[DFT (LDA)] rhombohedral ZnMgSSe (R3m): volume = 17.6 Å³/atom
[MACE-MPA-0 (machine-learned potential)] MnFePtNi5 (Imma): volume = 12.0 Å³/atom